LAK ΔSCF on r2SCAN geometries predicts that an O atom (neighbours Ga at 1.89 Å (which has 4 O), Zn at 1.93 Å (3 O), In at 2.24 Å (5 O), In at 2.32 Å (5 O); 3.08 Å from the defect) at an O vacancy with one H 6.0 Å away (charge -1; as H on metal; the missing O was bonded to 1 In and 2 Ga; the metals nearest to the vacant site are In at 2.0 Å, Zn at 2.3 Å, Ga at 2.5 Å, Ga at 3.0 Å and In at 3.1 Å) in amorphous multicomponent oxide with In, Ga and Zn cations in a mole ratio of 2:3:1 (remark: not checked against measurements; a learned potential made the glass; it may ionize in a larger cell; metals trap two of the electrons, and in HSE06 such forms are almost never as stable as charge +1; without the cell's charged background, about 0.2 eV higher per unit of positive charge) has a core-level O 1s binding-energy shift (relative to its element's mean in the defect-free film) of 0.83 eV. HSE06 ΔSCF gives an O atom (bonded to 3 Zr at 2.00 to 2.10 Å; 2.5 Å from the defect's centre; 1.5 Å into the amorphous ZrO2 from the interface) at an O vacancy (charge 0; 1.9 Å into the amorphous ZrO2 from the interface) in a stack of ZrO₂ on Al₂O₃ (both amorphous) (remark: atoms' shifts narrowly missed their lab check; one small model of the interface) a core-level O 1s binding-energy shift (relative to the mean line inside the amorphous ZrO2 without the defect) of 0.25 eV. PBEsol ΔSCF on HSE06 geometries gives an added O atom (bonded to 1 H at 0.97 Å and 1 Si at 1.60 Å with an angle of 120°; 4.8 Å into the amorphous SiO2 from the interface) at a Si dangling bond (backed by three O) with added OH (charge 0; 4.5 Å into the amorphous SiO2 from the interface) in a stack of SiO₂/Si₀.₇₅Ge₀.₂₅(110) strained to Si (remark: atoms' shifts narrowly missed their lab check; one small model of the interface) a core-level O 1s binding-energy shift (relative to the mean line inside the amorphous SiO2 without the defect) of -0.42 eV, an initial-state part of the O 1s shift (relative to the mean line inside the amorphous SiO2 without the defect) of -0.69 eV and a final-state (screening) part of the O 1s shift (relative to the mean line inside the amorphous SiO2 without the defect) of 0.27 eV. HSE06 ΔSCF on r2SCAN geometries predicts that an O atom (neighbours In at 2.05 Å (which has 5 O), In at 2.09 Å (5 O), In at 2.19 Å (6 O); 2.8 Å from the defect) at interstitial H (charge -1; as H on metal; nearest metals Ga at 1.6 Å, In at 2.3 Å, In at 2.9 Å, In at 3.5 Å and In at 3.6 Å) in amorphous In-Ga mixed oxide with a molar In-to-Ga ratio of 2:1 (remark: not checked against measurements; a learned potential made the glass; usually not the lowest form at this charge; includes a lasting rearrangement of the glass; without the cell's charged background, about 0.2 eV higher per unit of positive charge) has a core-level O 1s binding-energy shift (relative to its element's mean in the defect-free film) of -0.70 eV.